formula; space group; system; theory; remark; theoretical band-gap energy [eV]
copper lithium iridium hydride (CuLi2IrH6); P-3m1; on the lattice of NaLi2IrH6; LDA; -; 1.5
magnesium gold zinc germanide (MgAuZn2Ge); I4mm; -; PBEsol; -; 0.0
CoCuO4; Cmmm; on the lattice of IrCuO4; revTPSS; -; 0.0
ordered AgTaSe2.5S0.5; Cm; -; HSE06; doubtful; 0.3
Y2NiGe3; P6/mmm; +3% biaxial strain in the (11-20) plane; vdW-DF-cx; -; 0.0
YSc3In2N6; Amm2; -3.6% biaxial strain in the (001) plane; HSE06; -; 1.7
Sc4TaCd5; P4/mmm; -; M06-SX; -; 0.0
CsH; Fm-3m; on the lattice of RbH; HSE06@PBE; -; 2.9